Simulation summary

Q: What does GGA-PBEsol give for orthorhombic ordered Ge0.5Si0.5O2 (Cmmm, No. 65)?
A: The calculated widest gap near the Fermi level is 2.685 eV and the calculated gap between filled and empty levels is 2.685 eV.

Q: What does GGA-PBE give for rhombohedral CoSnO3 (R-3, No. 148)?
A: The volume is 12 Å³/atom.